4H-SiC [P6₃mc], point defect Rhᵢ, in its lowest form at each charge
functional: r2SCAN
remark: the spin is unsure; not checked against measurements
(0/+) level relative to the valence band maximum: 0.78 eV
linear pressure coefficient of ε(+1/0) − E_VBM: 20 meV/GPa
pressure derivative of the (+1/0) level depth below the conduction-band minimum: -18 meV/GPa

wurtzite Al₀.₇₅Sc₀.₂₅N with charge-compensating vacancies on 2.08% of cation sites and 2.08% of N sites, stress-free, one quasi-random Al35Sc12N47 cell
functional: HSE06
a lattice parameter: 3.235 Å
unit-cell parameter c: 4.966 Å

antipolar orthorhombic (Pbca) HfO2 with Ti on 6.25% of the cation sites, clamped to the polar phase's (111) plane at +1% biaxial strain, in its own lowest orientation, one quasi-random Hf30Ti2O64 cell
functional: PBEsol
remark: not checked against measurements
shortest edge length of the pseudo-cubic unit cell: 5.002 Å
intermediate pseudo-cubic cell parameter: 5.051 Å
largest of the three pseudocubic cell lengths: 5.231 Å

Al(C₂H₅)₂F* → Al(C₂H₅)F* + C₂H₅* on Al/Ni-terminated NiAl(110)
functional: optB88-vdW//rev-vdW-DF2
remark: this method puts whole depositions too far uphill
reaction energy at infinite separation of the adsorbed species: 0.13 eV

adsorbed Ru monomer on compressively strained Cu(111) (3%, biaxial)
functional: PBEsol
remark: not checked against measurements
hopping diffusion barrier E_hop along the lowest-barrier direction: 0.039 eV

alpha-Al₂O₃, (Oᵢ–Hᵢ) defect complex, in its lowest form at each charge
functional: HSE06
remark: not checked against measurements
ΔEf (q = +1, EF = E_VBM) at a hydrostatic volume change ΔV/V0 = -1.5%: 271 meV
ΔEf (q = +1, EF = E_VBM) at a hydrostatic volume change ΔV/V0 = +1.5%: -264 meV
change in defect formation energy at -2% biaxial strain in the (001) plane for charge state +1, with the Fermi level at the VBM: 666 meV
change in defect formation energy at +2% biaxial strain in the (001) plane for charge state +1, with the Fermi level at the VBM: -457 meV
formation enthalpy change of the defect in charge state +1 with uniaxial loading along [100] to -1% strain, preferred orientation, Fermi energy at the valence-band edge: 53 meV
formation enthalpy change of the defect in charge state +1 with uniaxial loading along [100] to +1% strain, preferred orientation, Fermi energy at the valence-band edge: -142 meV

otherwise H-covered Si(110), reaction Si2H5* → SiH* + SiH4(g) (elimination from an adsorbed fragment; the group's SiH3 leaves with one of its own H atoms) at two bonded surface atoms (Si-Si2H5 and Si-H), 1.25 nm² cell
functional: RPBE//r²SCAN+rVV10
remark: not checked against measurements
energy change of reaction, final state = separated products: 1.69 eV

scission of surface-bound Zn(C₂H₅)₂ into surface-bound Zn(C₂H₅) and C₂H₅ on Rh(111) predosed with Cl to 6.0 atoms/nm², 1.01 nm² cell
functional: harmonic transition-state theory on optB88-vdW//rev-vdW-DF2
remark: the same calculation in rev-vdW-DF2 missed its lab check on clean surfaces' barriers; may be too fast, as any rise to the separated fragments isn't counted
log10 of the rate constant of the forward reaction in s⁻¹ at 200 °C: 12.2
log10 of the rate constant of the forward reaction in s⁻¹ at 300 °C: 12.3
log10 of the rate constant of the forward reaction in s⁻¹ at 400 °C: 12.4